Calculated properties

Ir8Cu [I4/mmm, No. 139], (110)-oriented surface, 5.7 Å thick film by HSE06 -> calculated E_gap 0.0 eV
SrCuSn2 [Cmcm, No. 63] by HSEsol -> calculated E_gap 0.0 eV
ordered Mg0.4Zn0.6S0.8Se0.2 [I-4m2, No. 119] by HSE12 -> calculated E_gap 3.8 eV
BeZnTe2 [I-42d, No. 122], (110)-oriented surface, 8.3 Å thick film by WC -> calculated E_gap 2.3 eV
ordered Ga0.75Al0.25As0.5Sb0.5 [Cm, No. 8] by LDA -> calculated E_gap 0.0 eV
LaTl2BiSe4 [P2/m, No. 10] by PBEsol0 -> calculated E_gap 1.6 eV
Na6H2Cl3F [Cm] by HSEsol -> calculated E_gap 4.7 eV
In2GaTe2Se [Imm2, No. 44] by MS-PBEl -> calculated E_gap 0.0 eV
Y3PtAu2In3 [P-62m, No. 189], (10-10)-oriented surface, 19.9 Å thick film by r2SCAN -> calculated E_gap 0.0 eV
ZrVTe4 [P2/m, No. 10] by r2SCAN+D3(BJ) -> calculated E_gap 0.0 eV
BaIr [P63/mmc, No. 194] by WC -> calculated E_gap 0.0 eV
La18Ir3CoNi2 [P-1, No. 2] by HSE06 -> calculated E_gap 0.0 eV